DFT results

We ran PET-MAD-S 1.6 (machine-learned potential) on cristobalite-type AlPO4 in I-4 and found that its G_H is 24.58 GPa, its Hill-averaged Young's modulus is 57.45 GPa, its C11 is 78.41 GPa, its C12 is -15.20 GPa, its C13 is 18.34 GPa and its C33 is 63.06 GPa. In the lab, AlPO4 (berlinite, P3121) shows a shear modulus of 33 GPa (298 K, isotropic average, constant electric field).